DFT results

We ran ωB97M-V//ωB97X-D3(BJ) on the gas-phase dissociation Si(OH)2(OMe)⁻ → Si(OH)2 + OCH3⁻ (remark: not checked against measurements) and found that its E$_{diss}$ at 0 K is 2.64 eV.